PBEsol on HSE06 geometries gives an O–O defect pair (O$_{C}$–O$_{C}$) in diamond (C) (charge -1, spin 1/2, about Cs symmetry, nucleus: C with 3 C at 1.46 to 1.47 Å, 4.36 Å from the atom with the most spin) an A$_{iso}$(¹³C) of 50.9 MHz, a b(¹³C) (where A∥ = a + 2b) of 21.9 MHz and a net spin within the atom's Voronoi cell of 0.189 electrons.

PBEsol on HSE06 geometries predicts that a Pt dopant on a Si site (Pt$_{Si}$) in 3C-SiC [F$\bar{4}$3m, no. 216] (3C polytype, charge -1, spin 3/2, about Td symmetry, nucleus: C with 3 Si at 1.85 Å and 1 Pt at 2.07 Å, 2.07 Å from the atom with the most spin, mean of 4 alike) has an A$_{iso}$(¹³C) of 2.76 MHz, a b(¹³C) (where A∥ = a + 2b) of 5.26 MHz and a net spin within the atom's Voronoi cell of 0.221 electrons.